* AgLaCaTe3 in P21/m, Te vacancy, site 2e at 0.75 0.25 1.0: r2SCAN+rVV10 with HSE06 band edges (remark: further charges may be stable) ZPL energy for electron capture by the +1 charge state 0.71 eV, relaxation energy E_rel (electron capture, initial charge +1) 0.40 eV, average vibrational quantum for electron capture by a centre of charge +1 12 meV, Huang–Rhys factor (lower bound) for electron capture in the +1 charge state 33.4, classical ΔEb for nonradiative electron capture at charge +1 0.06 eV